Computed values

* H interstitial in amorphous InGaZnO4, averaged over sites: HISS (remark: a learned potential made the glass; not checked against measurements; leaves out levels buried in the valence band, so may be too shallow; some of its traps are shallow in r2SCAN, and may ionise in a larger cell) filled Kohn-Sham defect level relative to the conduction band minimum (charge -1, as a hydroxyl beside two trapped electrons) -1.36 eV